Q: What does HSE06 give for AlBAs2 in I-42d?
A: The formation enthalpy is -0.22 eV atom⁻¹.

Q: What does r2SCAN+U with the gap of HSE06, with independent particles give for Mn2CrO6 in P42/mnm?
A: The k (film, λ = 365 nm) is 0.92 and the index of refraction of the film at 365 nm is 3.04.

Task: estimate the strained cells' stresses (r2SCAN+rVV10) result for SrPb4Se5 in I4/m (temperature: 600, bands: hse06, carriers: holes, doping: 19).
Answer: input longitudinal modulus for the AMSET calculation 91 GPa

Q: What does r2SCAN+U give for V2SiO4 in Pmma (remark: without scattering by spins)?
A: The r2SCAN+U phonon thermal conductivity in the a direction at 300 K from Boltzmann transport theory is 28.77 W/(m·K), the lattice thermal conductivity along the b axis at 300 K (BTE, r2SCAN+U) is 38.26 W/(m·K), the lattice thermal conductivity along the c axis at 300 K (BTE, r2SCAN+U) is 18.13 W/(m·K), the r2SCAN+U Boltzmann-transport lattice thermal conductivity κl along the highest-κ direction at 300 K is 38.26 W/(m·K) and the orientation-averaged κph at 300 K with all elements monoisotopic (Boltzmann transport, r2SCAN with a Hubbard U correction) is 28.50 W/(m·K).

Q: What does r2SCAN give for ZrRhSn in F-43m?
A: The room-temperature resistivity is 108.0 μΩ·cm.

Task: estimate the r2SCAN result for C15 LaOs2.
Answer: spin polarization of the current (negative for minority spin) 0.00 %, smallest unscreened plasma frequency for any polarisation direction 4.15 eV, free-carrier plasma frequency along the direction where it is highest 4.15 eV, resistivity–MFP product 11.1 10⁻¹⁶ Ω m², best-axis resistivity scaling figure of merit ρ0 × λ 11.1 10⁻¹⁶ Ω m² and ρ × λ (worst-case axis) 11.1 10⁻¹⁶ Ω m²

Q: What does r2SCAN give for Gd2O3 in Ia-3 (temperature: 300)?
A: The four-phonon scattering fraction for heat-carrying modes at 300 K from the Boltzmann transport equation with r2SCAN is 2.5 %.

Task: estimate the r2SCAN result for SrTa3O6 in Immm.
Answer: visible light transmission (VLT) at 200 nm film thickness 4 %, localised surface plasmon Q factor (−ε1/ε2) for 555 nm light 0.00, R at 555 nm 16 % and difference in reflectivity between polarization directions at a wavelength of 555 nm 8 points

Task: estimate the r2SCAN result for rock-salt indium nitride.
Answer: lattice thermal conductivity along the a axis at 300 K from the Boltzmann transport equation with r2SCAN 14.48 W/(m·K), b-axis lattice thermal conductivity at 300 K from the Boltzmann transport equation with r2SCAN 14.48 W/(m·K), lattice contribution to the c-axis thermal conductivity at 300 K from Boltzmann transport theory at the r2SCAN level 14.48 W/(m·K), mean free path above which phonons carry half of the heat at 300 K (Boltzmann transport, r²SCAN) 55.8 nm, lattice contribution to the thermal conductivity at 300 K (directional average, single isotope per element, r2SCAN + BTE) 14.50 W/(m·K) and four-phonon scattering fraction for heat-carrying modes at 300 K from the Boltzmann transport equation with r2SCAN 9.6 %
Measurements on InN (P63mc) find a thermal conductivity of 1.2 W/(cm K). Measurements on InN (wurtzite, P63mc) find a thermal conductivity of 1 W/(cm K) (300 K).

Q: What does r2SCAN give for IrPS in Pmn21?
A: The V/N is 15.7 Å^3/atom.

Task: estimate the DD-r2SCANH with spin-orbit coupling result for CsInO2 in I-42d.
Answer: DD-r²SCANH Eg(min. direct) − Eg(fundamental) 0.00 eV

Q: What does r2SCAN give for ScTi3C4 in Cmmm?
A: The formation enthalpy is -0.80 eV atom⁻¹.

Task: estimate the r2SCAN result for calcium hydride in P42/mnm.
Answer: ρ_calc 1.49 g/cm³, E_hull (compound itself excluded from the hull) 125 meV per atom and E_coh 2.80 eV atom⁻¹
In the lab, CaH2 (Pnma) shows a cohesive energy of 2.75 eV per atom. In the lab, CaH2 (orthorhombic, Pnma) shows a density of 1.9 g/cm³ (calculated from unit cell).

Q: What does r2SCAN+rVV10 give for ordered ScSb0.5As0.5 in R-3m?
A: The modulus of rigidity is 50 GPa and the Young modulus is 125 GPa.

Q: What does r2SCAN give for the Ca4MgS5 (001) surface in Immm?
A: The valence band maximum below the vacuum level is 5.13 eV.

Q: What does Boltzmann equation in r2SCAN give for Cu9Be5AuSi5S20 in I-4 (temperature: 300)?
A: The mean fractional phonon linewidth ⟨Γ/ω⟩ at T = 300 K from r²SCAN is 3.1 %.